Simulation summary

Crystal  Symmetry  Case  Functional  Magnetic moment [Bohr magnetons per atom]
cobalt(II) hexafluoroantimonate (CoSb₂F₁₂)  P1̄  2D sheet, 1-layer  r2SCAN+rVV10  0.20